Simulation summary

optB88-vdW//rev-vdW-DF2 run on the reaction MoF6* + Si* → MoF5* + SiF* on Si-terminated tetragonal MoSi2(112) (remark: the same calculation in rev-vdW-DF2 missed its lab check; the surface itself rearranges; a lower path, on which other bonds change too, may exist; only an estimate, as no saddle converged) finished: transition-state energy relative to the separately adsorbed reactants = 2.43 eV
HSE06 on r2SCAN geometries run on amorphous InGaZnO4 (cooled at 270 K/ps), Zn atom (bonded to 4 O; to 5 O without the defect; 3.40 Å from the defect) at an O vacancy (charge +2; the missing O was bonded to 1 In, 1 Ga and 2 Zn; nearest metals Zn at 1.6 Å, In at 2.3 Å, Zn at 2.3 Å, Ga at 2.7 Å and In at 3.4 Å) (remark: such values missed their lab check; a learned potential made the glass) finished: ⁶⁷Zn NMR quadrupolar coupling parameter C_Q = 19.5 MHz
DFT (LDA) run on TiO2 in the anatase structure with Ti-site substitution of 7 Sn per 8 f.u., one unstressed quasirandom P-42m supercell, prototype anatase axes ordered a ≤ b, constant-strain values for one domain at 0 K (remark: the same calculation in r2SCAN+rVV10 missed its lab check) finished: differential permittivity along b averaged over fields from −1 to +1 MV/cm = 12.0, change in polarization along b on applying 1 MV/cm = 0.97 μC/cm2, energy storage density at 1 MV/cm along b = 0.48 J/cm³
r2SCAN-D4//ωB97X-D3(BJ) run on electron-impact cracking of MoCl4(NH2) gas to MoCl4⁺ + NH2 + 2e⁻ (remark: not checked against measurements) finished: thermodynamic energy threshold E_thr at 0 K = 10.82 eV
r2SCAN+rVV10 run on amorphous Si3N4 with 4.3 NH2 and 4.3 NH per nm², reaction N-H* + WF6 → N-WF5* + HF, 1.16 nm² cell (remark: this method missed its lab check on barriers; its edge-sharing tetrahedra may be unusually reactive; one patch of a glass that a learned potential made; the saddle may be that of another motion; the slab has a lower form) finished: ETS relative to the separated reactants = -0.44 eV
DFT-PBEsol run on ferroelectric Pca21-phase HfO2 with uncompensated V_O (3.12% of O sites), Hf32O62 cell, single-domain (111) film at -2% equibiaxial strain, index 1 for the long axis and 3 for the direction of polarization with respect to fluorite (remark: not checked against measurements) finished: piezoelectric tensor element e33 = -2.00 C m⁻², piezoelectric tensor element e31 = -1.09 C m⁻², piezoelectric tensor element e32 = -1.46 C m⁻², piezoelectric tensor element e15 = -0.09 C m⁻², piezoelectric tensor element e24 = 0.75 C m⁻²
DFT-r2SCAN run on non-crystalline In–Ga–Zn oxide with [In]:[Ga]:[Zn] = 1:2:1, O atom (bonded to 1 In, 1 Ga and 1 Zn at 1.83 to 2.16 Å), melt-quench model no. 2, without defects (remark: such values missed their lab check; a learned potential made the glass) finished: ¹⁷O quadrupole coupling C_Q (eQV_zz/h) = 4.47 MHz, quadrupole asymmetry parameter η = 0.84
optB88-vdW//rev-vdW-DF2 run on surface reaction cyclo[CH2CH2CH2CH2CH2CH2CH2CH2](ads) → cyclo[CH2CH2CH2CH2CH2CH2CH2CH](ads) + H(ads) on Ru(0001) (remark: the same calculation in rev-vdW-DF2 missed its lab check) finished: ETS − EIS, with the adsorbed reactant as initial state = 0.84 eV, energy of the activated complex relative to the reactant in the gas phase = -0.12 eV
scalar-relativistic PBE0 run on pair of neutral Mg and Rh atoms in vacuum, lowest potential curve found, separated-atom asymptote set to zero (remark: not checked against measurements) finished: V(r = 0.2 Å) = 9896.1 eV, V(r = 0.25 Å) = 6069.8 eV, V(r = 0.3 Å) = 3967.6 eV, V(r = 0.35 Å) = 2745.1 eV, V(r = 0.4 Å) = 1975.4 eV, V(r = 0.45 Å) = 1429.2 eV
rev-vdW-DF2 on r2SCAN+rVV10 geometries run on amorphous Si46N32C26H28 (SiCN:H, [H] = 21 at.%), one CH4 molecule, bottleneck of a single cell, ring of 10 Si + 4 C + 6 N, center 1.18 Å from nearest unperturbed host atom, min. contact H–H 1.65 Å (remark: not checked against measurements; the glass is a bond-switching model; for the intact gas, which may also react with the glass) finished: percolation barrier for permeation through the glass, measured from the free gas = 3.05 eV, diffusion activation energy ED (maximum along the most favourable pathway through the glass, measured from the most stable site) = 2.75 eV
r2SCAN+rVV10 run on clean molybdenum (110) surface, reaction Hf(NMe2)4 → C8H23HfN4* + H* (by C-H scission; Hf(NMe2)4 = tetrakis(dimethylamido)hafnium) at a full inhibitor layer of trimethoxy(propyl)silane (bound by Si(nPr)(OMe)3 → SiC5H13O2* + CH2O* + ½ H2; 2.0 per nm²), lateral cell area: 1.54 nm² (remark: the inhibitors move aside, over an unknown barrier) finished: q_Bader of the reacting Mo atom at the transition state = 0.24 e, q_Bader of the reacting C atom at the transition state = 0.25 e, q_Bader of the reacting H atom at the transition state = -0.22 e
DFT-r2SCAN run on Mo2N (I41/amd), dissolved Si, rich limits set by the pure elements or spontaneous vacancies, ignoring other compounds (remark: this method missed its lab check; the host's order may not be its lowest; the perfect host can distort, which makes this less sure; may not be converged with the cell's size; this route is in doubt) finished: equilibrium activation energy for diffusion by the Mo vacancy mechanism, relative to its most stable site (Mo-rich limit) = 2.25 eV, activation energy for Mo-vacancy-mediated diffusion at equilibrium under N-rich conditions, referenced to the most stable site = 2.23 eV